First-principles data

Al$_2$LaPt$_2$Sc (space group P$\bar{3}$m1) | SevenNet-l3i5 (machine-learned potential) | ΔH$_f$: -1.06 eV per atom
ThCr2Si2-type As$_2$BaNi$_2$ | hybrid DFT (HSE06) (remark: doubtful: it includes the strain energy of another functional's geometry) | ΔH$_f$: -0.71 eV per atom
Cu$_2$LiS$_3$SeV (space group Cm) | hybrid DFT (HSE06) | ΔH$_f$: -0.87 eV per atom
AuInSn (space group F$\bar{4}$3m) | DFT-PBEsol | ΔH$_f$: -0.21 eV per atom